Si4O5N2 on Si(001), Si atom (bonded to 1 N at 1.87 Å and 3 Si at 2.42 to 2.45 Å; bonded to the added N; 1.8 Å into the Si from the interface) at a Si dangling bond (backed by three Si, a centre of the Pb family) with N in place of the Si (charge 0; 0.8 Å into the Si from the interface) in a stack by PBEsol ΔSCF on HSE06 geometries (remark: atoms' shifts narrowly missed their lab check; one small model of the interface; the frozen core made Si's shifts 12% too large in test molecules) => core-level Si 2p binding-energy shift (relative to the same atom without the defect) 0.97 eV, initial-state part of the Si 2p shift (relative to the same atom without the defect) 0.97 eV, final-state (screening) part of the Si 2p shift (relative to the same atom without the defect) 0.00 eV
Si(001)–SiO2 interface, Si atom (bonded to 3 Si at 2.34 to 2.39 Å; 0.0 Å from the defect's centre; 0.8 Å into the Si from the interface) at a Si dangling bond (backed by three Si, a centre of the Pb family) (charge -1; 0.8 Å into the Si from the interface) in a stack by PBEsol ΔSCF on HSE06 geometries (remark: atoms' shifts narrowly missed their lab check; one small model of the interface; the frozen core made Si's shifts 12% too large in test molecules) => core-level Si 2p binding-energy shift (relative to the mean line inside the Si without the defect) -1.10 eV, initial-state part of the Si 2p shift (relative to the mean line inside the Si without the defect) -1.15 eV, final-state (screening) part of the Si 2p shift (relative to the mean line inside the Si without the defect) 0.05 eV
SiO2 on 4H-SiC(1-100), Si atom (bonded to 4 O at 1.58 to 1.80 Å; 2.6 Å from the defect's centre; 3.8 Å into the amorphous SiO2 from the interface) at an O vacancy (charge +2; 5.4 Å into the amorphous SiO2 from the interface) in a stack by r2SCAN ΔSCF on HSE06 geometries (remark: atoms' shifts narrowly missed their lab check; one small model of the interface; the frozen core made Si's shifts 12% too large in test molecules; includes this model's interface dipole) => core-level Si 2p binding-energy shift (relative to the mean line inside the 4H-SiC without the defect) 4.84 eV